Simulation summary

Cu4Ti3 (space group I4/mmm) (+2% (001) biaxial strain) was studied in PET-OMat-S (machine-learned potential) (remark: without LO-TO splitting), where its highest phonon wavenumber at q = 0 (without LO–TO splitting) equals 306 1/cm.
Within EAM (force field), Al3Cu4W (space group P4/mmm) (remark: without LO-TO splitting) is found to have a highest phonon wavenumber at q = 0 (without LO–TO splitting) of 276 1/cm.
Within DFT (r2SCAN), Na2TaBiO6 (space group R3) (-1.6% biaxial strain in the (10-10) plane) (remark: without LO-TO splitting) is found to have a highest phonon wavenumber at q = 0 (without LO–TO splitting) of 847 1/cm.
Within DFT-PBEsol, CdLiSeCl (space group R3m) (remark: without LO-TO splitting) is found to have a highest phonon wavenumber at q = 0 (without LO–TO splitting) of 316 1/cm.
Within MACE-MPA-0 (machine-learned potential), Mg2Ge4S3Se3 (space group Cm) (remark: without LO-TO splitting) is found to have a highest phonon wavenumber at q = 0 (without LO–TO splitting) of 280 1/cm.
Within DFT-PBEsol, Al3CuAg2 (space group Cmmm) (at the lattice parameters of Ru2CuAl3) (remark: without LO-TO splitting) is found to have a highest phonon wavenumber at q = 0 (without LO–TO splitting) of 367 1/cm.
La4Rh4PbSi3 (space group I4mm) was studied in DFT-PBEsol (remark: without LO-TO splitting), where its highest phonon wavenumber at q = 0 (without LO–TO splitting) equals 326 1/cm.
Within DFT (r2SCAN), Sn9Si (space group R3m) (+3% (0001) biaxial strain, out-of-plane dimension fixed) (remark: without LO-TO splitting) is found to have a highest phonon wavenumber at q = 0 (without LO–TO splitting) of 309 1/cm.
Rb3NbSe4 (space group I-43m) was studied in DFT-PBEsol (remark: without LO-TO splitting), where its highest phonon wavenumber at q = 0 (without LO–TO splitting) equals 306 1/cm.
LiCsGeF6 (space group P312) was studied in DFT-PBEsol (remark: without LO-TO splitting), where its highest phonon wavenumber at q = 0 (without LO–TO splitting) equals 583 1/cm.
LiYSTe (space group R-3m) was studied in r2SCAN+D3(BJ) (remark: without LO-TO splitting), where its highest phonon wavenumber at q = 0 (without LO–TO splitting) equals 329 1/cm.
GaInCu2Se2Te2 (space group C2) was studied in PET-OMAD-S (machine-learned potential) (remark: without LO-TO splitting), where its highest phonon wavenumber at q = 0 (without LO–TO splitting) equals 210 1/cm.
Nb3WSSe7 (space group P3m1) was studied in r2SCAN+D3(BJ) (remark: without LO-TO splitting), where its highest phonon wavenumber at q = 0 (without LO–TO splitting) equals 373 1/cm.
RbCl2F (space group P4/mmm) (uniaxial strain ε = +1% along [100]) was studied in DFT-PBEsol (remark: without LO-TO splitting), where its highest phonon wavenumber at q = 0 (without LO–TO splitting) equals 442 1/cm.
Within PET-MAD-S 1.6 (machine-learned potential), Cd5SSe3Te (space group R3m) (uniaxial [11-20] strain of +2.4%, laterally clamped) (remark: without LO-TO splitting) is found to have a highest phonon wavenumber at q = 0 (without LO–TO splitting) of 264 1/cm.
cubic SrHfO3 (space group Pm-3m) (at 10 GPa) was studied in BLYP (remark: without LO-TO splitting), where its highest phonon wavenumber at q = 0 (without LO–TO splitting) equals 626 1/cm.
Within PET-OMat-S (machine-learned potential), Sn2Pb2MgSe5 (space group R3m) (remark: without LO-TO splitting) is found to have a highest phonon wavenumber at q = 0 (without LO–TO splitting) of 226 1/cm.
CrHf5 (space group P4/mmm) was studied in DFT-PBEsol (remark: without LO-TO splitting), where its highest phonon wavenumber at q = 0 (without LO–TO splitting) equals 186 1/cm.
Hf3TiAl2C2 (space group P3m1) was studied in DFT-PBEsol (remark: without LO-TO splitting), where its highest phonon wavenumber at q = 0 (without LO–TO splitting) equals 628 1/cm.
PbCa3F8 (space group Pm-3m) (-0.8% (001) biaxial strain) was studied in DFT (r2SCAN) (remark: without LO-TO splitting), where its highest phonon wavenumber at q = 0 (without LO–TO splitting) equals 402 1/cm.
Zn2Mg2SeTe3 (space group P-4m2) was studied in MACE-MPA-0 (machine-learned potential) (remark: without LO-TO splitting), where its highest phonon wavenumber at q = 0 (without LO–TO splitting) equals 275 1/cm.
Within DFT (r2SCAN), NbCo2Cu (space group Fm-3m) (+1.5% biaxial strain in the (001) plane) (remark: without LO-TO splitting) is found to have a highest phonon wavenumber at q = 0 (without LO–TO splitting) of 247 1/cm.
ZnCo2Nb (space group Fm-3m) (+2.4% (001) biaxial strain, out-of-plane dimension fixed) was studied in hybrid DFT (HSE06) (remark: doubtful; without LO-TO splitting), where its highest phonon wavenumber at q = 0 (without LO–TO splitting) equals 220 1/cm.
Within hybrid DFT (HSE06), AlScN2 (space group P4/nmm) (under 3 GPa) (remark: without LO-TO splitting) is found to have a highest phonon wavenumber at q = 0 (without LO–TO splitting) of 824 1/cm.
AuCaSrP (space group F-43m) was studied in DFT-PBEsol (remark: without LO-TO splitting), where its highest phonon wavenumber at q = 0 (without LO–TO splitting) equals 166 1/cm.
Within DFT (r2SCAN), HfSnO4 (space group Cmmm) (remark: without LO-TO splitting) is found to have a highest phonon wavenumber at q = 0 (without LO–TO splitting) of 785 1/cm.
Within HISS, Ru2Zr2Ca (space group I4/mmm) (remark: without LO-TO splitting) is found to have a highest phonon wavenumber at q = 0 (without LO–TO splitting) of 244 1/cm.
Within DFT-PBEsol, NbTl2FrS4 (space group I-42m) (uniaxial strain ε = +0.8% along [110]) (remark: without LO-TO splitting) is found to have a highest phonon wavenumber at q = 0 (without LO–TO splitting) of 420 1/cm.
PbNb2C (space group P6_3/mmc) (at the lattice parameters of Nb2GaC) was studied in hybrid DFT (HSE06) (remark: without LO-TO splitting), where its highest phonon wavenumber at q = 0 (without LO–TO splitting) equals 745 1/cm.
Within PET-OMat-S (machine-learned potential), Pt2NiV (space group P4/mmm) (remark: without LO-TO splitting) is found to have a highest phonon wavenumber at q = 0 (without LO–TO splitting) of 213 1/cm.
Na3AuSe2 (space group R-3c) (on the lattice of Na3AuS2) was studied in DFT (r2SCAN) (remark: without LO-TO splitting), where its highest phonon wavenumber at q = 0 (without LO–TO splitting) equals 267 1/cm.
Bi2Pb3Te6 (space group R-3m) was studied in rVV10 (remark: without LO-TO splitting), where its highest phonon wavenumber at q = 0 (without LO–TO splitting) equals 127 1/cm.